First-principles data

N12 run on ZrTiB₄ (space group P6/mmm, no. 191), (1+1) SL finished: density of states within about 0.4 eV of the Fermi energy = 0.133 states/eV per atom, directionally averaged bare plasma frequency = 3.883 eV, ħω_p,ab = 4.089 eV, Drude plasma energy ħω_p along the c axis = 3.432 eV, bulk resistivity × MFP, directional mean = 22.70 10⁻¹⁶ Ω m², ab-plane ρ × λ = 19.91 10⁻¹⁶ Ω m²
r²SCAN run on Mg₂CdSc₆Ga₃ (space group Cmmm, no. 65) finished: density of states within about 0.4 eV of the Fermi energy = 0.656 states/eV per atom
SOGGA run on Pt₂PdAl (space group Fmmm, no. 69) finished: density of states within about 0.4 eV of the Fermi energy = 0.565 states/eV per atom
HSE12s run on titanium monosilicide (TiSi) (space group P2₁/m, no. 11) finished: density of states within about 0.4 eV of the Fermi energy = 0.334 states/eV per atom
LDA run on Ga₅AlP₃Sb₃ (space group P3m1, no. 156), lattice fixed to that of Ga₅AlP₃As₃ finished: density of states within about 0.4 eV of the Fermi energy = 0.074 states/eV per atom
PBEsol run on Y6NbSe12 (space group R-3) finished: density of states within about 0.4 eV of the Fermi energy = 0.456 states/eV per atom, VRH shear modulus G = 11.81 GPa, E_Hill = 33.16 GPa, C11 = 81.23 GPa, C12 = 58.56 GPa, C13 = 38.93 GPa
OFR2 run on Pt2Au (space group Fmmm) finished: density of states within about 0.4 eV of the Fermi energy = 1.100 states/eV per atom
PBEsol run on LuPtSi (space group Pnma, no. 62), lattice fixed to that of HfPtSi finished: density of states within about 0.4 eV of the Fermi energy = 0.503 states/eV per atom
r²SCAN run on Y2ScPt6Pd3 (space group C2/m), -1.5% biaxial strain in the (010) plane finished: density of states within about 0.4 eV of the Fermi energy = 0.641 states/eV per atom, E_strain = 7.299 meV per atom, mean in-plane normal stress in the tension-positive convention = -4.747 GPa
WC run on Au₂Ca₂BiSb (space group P4̄m2, no. 115) finished: density of states within about 0.4 eV of the Fermi energy = 0.117 states/eV per atom, formation energy referenced to the F4̄3m phases of AuCaBi and AuCaSb = 2.401 meV per atom
r²SCAN run on HfTiGe (space group Ima2, no. 46) finished: density of states within about 0.4 eV of the Fermi energy = 0.489 states/eV per atom, highest phonon frequency at q = 0 for the cell used in the calculation = 293.6 cm-1, formation energy referenced to the I4/mcm phases of Hf₂Ge and Ti₂Ge = 26.73 meV per atom
HSE06 run on La₄Ga₃Si₅ (space group Cm, no. 8) finished: density of states within about 0.4 eV of the Fermi energy = 0.350 states/eV per atom
LDA run on Pt₄Al (space group I4/m, no. 87) finished: density of states within about 0.4 eV of the Fermi energy = 0.890 states/eV per atom
PBEsol run on Mo2Ru2CoIrSi6 (space group Fmm2) finished: density of states within about 0.4 eV of the Fermi energy = 0.452 states/eV per atom
r²SCAN run on Co₂PtNiSi₂ (space group P4̄m2, no. 115) finished: density of states within about 0.4 eV of the Fermi energy = 0.566 states/eV per atom
PBEsol run on Ag2O (space group Pnma) finished: density of states within about 0.4 eV of the Fermi energy = 0.253 states/eV per atom